Computed values

r²SCAN predicts that an O atom (bonded to 3 In and 1 Ga; to 2 In and 1 Ga without the defect; 2.51 Å from the defect) at an O vacancy holding two H (charge 0; as two H on metals; the missing O was bonded to 1 In and 2 Ga; nearest metals Ga at 1.9 Å, Ga at 2.0 Å, In at 2.2 Å, In at 3.2 Å and Ga at 3.2 Å) in amorphous In-Ga-O with In:Ga = 1:1 (remark: not checked against measurements; a learned potential made the glass; with the core hole its sign may differ) has an initial-state O 1s binding-energy shift (relative to its element's mean in the defect-free film) of 0.02 eV and an initial-state O 1s binding-energy shift (relative to the same atom without the defect) of -0.27 eV.